Simulation summary

Y5AsSb4 (I4/mmm) | SevenNet-0 (machine-learned potential) | compression modulus: 62 GPa
Ti5CuNi2 (I4/mmm) | EAM (force field) | cell volume per atom: 15 A^3/atom
Bi3Se3O(0001) surface (P63/m, hexagonal), 6.0 Å film | r²SCAN | work function φ: 3.5 eV
GaInCu2Se4 (I-4, tetragonal) | HSE06 | calculated density: 5.045 g/cc | ⟨d_NN⟩: 2.339 Å | lattice constant a: 5.687 Å | c: 12.77 Å | mean separation ⟨d⟩ between indium and its 4 closest neighbors: 2.638 Å | mean separation ⟨d⟩ between gallium and its 4 closest neighbors: 2.453 Å
wurtzite InP (P63mc, hexagonal), Na_In, 1 in 18 | mTASK (remark: doubtful: the moment doesn't fit the electron count, so bands are partly filled on this k-mesh) | net magnetic moment of the simulation cell (spin only): 1.25 Bohr magnetons | maximum local spin moment: 0.147 Bohr magnetons
zircon VTbO4 | r²SCAN | net spin moment: 1.0 μB per atom
Sb6S2Se4Te3 (P1, triclinic), neutral Va_Se (site 1 of 4), 30-atom cell | r2SCAN0 | calculated widest band gap in the vicinity of the Fermi level: 1.433 eV | calculated gap between the highest occupied and lowest unoccupied levels: 1.433 eV
Sn3Ge11 (R3m, rhombohedral), neutral Va_Ge (site 7 of 11), 42-atom cell, Ge-rich | HSE06 (remark: doubtful: it includes the strain energy of another functional's geometry) | formation enthalpy: 1.7 eV